{"formula": "a-InGaZnO (In:Ga:Zn = 1:2:1)", "case": "Zn atom (bonded to 5 O; to 4 O without the defect; 2.61 Å from the defect) at interstitial H (charge -1; as a hydroxyl; nearest metals In at 2.5 Å, Zn at 2.6 Å, In at 2.7 Å, In at 2.7 Å and Zn at 2.8 Å)", "xc": "HSE06 on r2SCAN geometries", "remark": "such values missed their lab check; a learned potential made the glass; it may ionize in a larger cell; metals trap two of the electrons, and in HSE06 such forms are almost never as stable as charge +1; includes a lasting rearrangement of the glass; the sign means little, as η is near 1", "C_Q (e²qQ/h) of ⁶⁷Zn [MHz]": -15.9}
{"formula": "water-induced rupture of the Ge–Ge bond in the model germanium cluster GeH2(OH)-GeH3 with the aid of NH3 in aqueous medium", "case": "with 3 extra explicit water molecules and 1 M etchant, via an associative route", "xc": "PBE0-D3(BJ)/SMD//B3LYP-D4", "remark": "this method missed its lab check", "reactant-complex free energy at 25 °C, referenced to the free reactants [kJ mol⁻¹]": 17.2, "ΔG of the first intermediate (adduct) vs. separated reactants at 25 °C [kJ mol⁻¹]": 53.1, "Gibbs free energy of TS2 (Ge–Ge bond cleavage) relative to the separated reactants at 25 °C [kJ mol⁻¹]": 100.9, "Gibbs free energy of the second intermediate (bond cleaved, new group on the central atom) relative to the separated reactants at 25 °C [kJ mol⁻¹]": 85.8, "ΔG‡ for H transfer via TS3 measured from the separated reactants at 25 °C [kJ mol⁻¹]": 107.2, "free energy of the product complex with respect to the isolated reactants at 25 °C [kJ mol⁻¹]": 22.5}
{"formula": "loss of one O atom from adsorbed CO2 to the Ir(211) surface, leaving CO* and O*, at an oxygen precoverage of 5.5 atoms per nm²", "case": "surface cell area 1.09 nm²", "xc": "RPBE//rev-vdW-DF2", "remark": "not checked against measurements", "reaction energy for separately adsorbed reactants and products [eV]": 0.00}
{"formula": "bare bixbyite-type Sc2O3(111)", "case": "reaction Sc* + 3 CH3OH(g) → Sc vacancy holding 3 H + Sc(OCH3)3(g) at a top Sc atom (originally bonded to 5 O), 1.67 nm² surface cell", "xc": "r2SCAN+rVV10", "remark": "this method missed its lab check on which materials etch", "energy of the overall reaction per atom removed [eV]": 1.40}
{"formula": "a-InGaZnO (In:Ga:Zn = 1:1:2)", "case": "Zn atom (neighbours O at 1.91, 1.92 and 1.99 Å; nearest metal Zn at 2.74 Å; 2.15 Å from the defect) with the most spin in its sphere at an O vacancy with one H 4.3 Å away (charge 0; as H on metal; the missing O was bonded to 2 In and 2 Zn; the metals nearest to the vacant site are Zn at 1.9 Å, In at 2.1 Å, Zn at 2.2 Å, Zn at 2.6 Å and Zn at 3.2 Å)", "xc": "r2SCAN", "remark": "a learned potential made the glass; it may ionize in a larger cell; this form is never the stable one in HSE06", "s-orbital spin population in the atom's PAW sphere [electrons]": 0.040, "p-electron spin moment of the atom within its PAW sphere [electrons]": 0.036, "local d spin magnetization in the PAW sphere [electrons]": 0.004}
{"formula": "Sb_Ru in a-Ru50Ti50", "case": "averaged over sites", "xc": "r2SCAN", "remark": "not checked against measurements; a learned potential made the glass; some hops end in hardly any well; sites were chosen for an easy hop of the host's atom", "Em into a neighbouring V_Ru [eV]": 0.49}
{"formula": "a shorted capacitor of tetragonal (P4mm) BaTiO3 (001) on SrO-ended SrRuO3(001) and under Ag(001)", "case": "17 cation planes thick, ending in TiO2, cubic perovskite SrRuO3 and fcc Ag strained to fit the film, abrupt single-domain model, polarized away from the top interface", "xc": "PBEsol with a finer k-mesh on r2SCAN+rVV10 geometries", "remark": "the same calculation in HSE06 missed its lab check; sensitive to spin; carriers spilled into the film in r2SCAN+rVV10, so barriers and fields reflect a pinned band edge, not the interface", "Φn (P pointing away from the interface) [eV]": 0.01, "EC − EF at the interface that the polarisation points towards [eV]": 0.06, "hole barrier height for polarization directed away from the interface [eV]": 1.82, "Φp (P pointing toward the interface) [eV]": 1.76}
{"formula": "Ag-decorated Σ9 (114)[1-10] symmetric tilt grain boundary in fcc Cu", "case": "substituted for Cu, areal solute concentration 0.92 atoms/nm²", "xc": "PBEsol + Landauer transport", "remark": "the same calculation in r2SCAN missed its lab check on pure metals' clean boundaries; a lower structure may exist; may not be converged", "RA_doped − RA_clean [fΩ m²]": 0.003, "areal resistance [fΩ m²]": 0.121, "1 − T̄ (T̄ = mean electron transmission probability) [%]": 12.1, "specific Landauer conductance (per unit area) [×10¹⁵ S/m²]": 0.9985}